We ran r2SCAN on a (1 0 0) slab of Ta7Mo in No. 139 (4.6 Å film) and found that its calculated band gap is 0.00 eV. We ran HSE06 on the (100) surface of SrMg2Ag4 in I4/mmm (3.6 Å film) and found that its calculated band gap is 0.00 eV.